Crystal  Symmetry  System  experiment  Method  Remark  Result
W₄NiS₈  P6₃mc  -  -  r2SCANh  -  computed smallest direct band-gap energy Eg,dir 1.59 eV; computed electronic band gap Eg with SOC included 0.61 eV; crystal density 7.81 g cm⁻³; decomposition energy (negative if stable) 55 meV atom⁻¹
B-type Sc2O3  C2/m  -  density = 4.163 g/cm³ (monoclinic); Sc2O3 (cubic, Ia-3): band gap = 6.0 eV  HSE06  -  computed smallest direct band-gap energy Eg,dir 5.55 eV; crystal density 4.15 g cm⁻³; decomposition energy (negative if stable) 80 meV atom⁻¹
ZrGe  P2₁3  -  -  r2SCAN  -  mean atomic volume 19.6 Å³ per atom
HfSiTe₄  Cmc2₁  -  -  vdW-DF-cx  -  formation enthalpy -0.43 eV atom⁻¹
IrRhBi₂Ba₄O₁₀  C2  -  -  r2SCAN  -  K0 83 GPa
Ni₂₅Si₉  P3̄  -  -  r2SCAN, from the Fermi surface  -  directionally averaged Drude plasma energy 2.32 eV
RuSn₂SrBa₃O₁₀  P4/nmm  -  -  r2SCAN  -  crystal density 6.78 g cm⁻³; decomposition energy (negative if stable) 21 meV atom⁻¹; E_coh 5.28 eV atom⁻¹; Fermi-level density of states 0.19 per eV per atom
SnB₃O₆  P2₁/c  -  -  r2SCAN  -  mean atomic volume 13.4 Å³ per atom
V₆CoBa₇O₂₁Cl₄  Cmcm  -  -  r2SCAN+U  the magnetic order is undecided  maximum on-site magnetic moment 2.62 μB; saturation magnetization 0.05 T; energy gain of the FM state over the most stable alternative spin configuration 0.0 meV per magnetic atom
Y6HfTcSi8O28  P1  (01-1) surface  -  r2SCAN  -  specific surface energy 1.16 J/m^2
V₃GdO₆  C2/m  -  -  r2SCAN  -  maximum on-site magnetic moment 6.85 μB; saturation magnetization 0.00 T; energy gain of the FM state over the most stable alternative spin configuration -74 meV per magnetic atom
AcKN₂H₂  Cm  -  -  DD-r2SCANH with spin-orbit coupling  -  bandgap difference (lowest direct − fundamental, DD-r2SCANH) 0.24 eV
Cs4AuI3  P4/mmm  against: Si  -  G0W0@r2SCAN  -  bandgap calculated with G0W0 4.79 eV
FeB-type ZrSi  -  -  -  r2SCAN, Reuss's bound at 300 K  -  r2SCAN Reuss-averaged bulk modulus at 300 K 143.9 GPa
Pd₁₇La₃Sr₄  P4̄3m  -  -  r2SCAN  -  formation enthalpy -0.68 eV atom⁻¹
GaFeCdCaO₅  P2₁2₁2₁  -  -  r2SCAN+U  -  oxygen evolution overpotential η 1.07 V; free energy change from *OH to *O 2.30 eV; ΔG_OH* 0.62 eV